r2SCAN+rVV10 run on polar orthorhombic (Pca21) HfO2 with Ce on 12.5% of the cation sites, (111) film at -2% biaxial strain, one quasi-random Hf28Ce4O64 cell, uniform polarization reversal with oxygen crossing the cation planes, through Pbcm (remark: not checked against measurements) finished: barrier height for polarization switching = 150.1 meV per formula unit, energy difference between the reversed and initial states at fixed dopant positions = 7.1 meV per formula unit, half of the polarisation reversal 2P_s along the c-axis = 69.8 μC cm⁻², out-of-plane spontaneous polarisation = 41.6 μC cm⁻²
RPBE run on O diffusion along the bcc Nb Σ5[001](310) STGB (remark: the same calculation in r2SCAN missed its lab check) finished: E_m(O_i) along [001] = 0.46 eV, E_m(O_i) along [1-30] = 0.46 eV
transition-state theory on r2SCAN+rVV10 with PBEsol's prefactor run on single O adatom on the Ir(110) surface (remark: this method missed its lab check on barriers; the program warned about an electronic state; the slab's magnetism may be an artefact) finished: single-path hopping rate in the second most favorable direction at 25 °C = 2e-07 s⁻¹, single-path hopping rate in the second most favorable direction at 100 °C = 0.0019 s⁻¹, single-path hopping rate in the second most favorable direction at 250 °C = 66 s⁻¹, single-path hopping rate in the second most favorable direction at 400 °C = 22000 s⁻¹
r2SCAN on an unrelaxed geometry taken from a crystal run on gaseous Mn(hfac)2(C3H6O)2 (C3H6O has SMILES CC(C)=O), from the crystal with space group Cc, an ordered model of a disordered crystal finished: relative energy of S = 3/2, referenced to S = 5/2 = 142 kJ mol⁻¹, relative energy of S = 1/2, referenced to S = 5/2 = 188 kJ mol⁻¹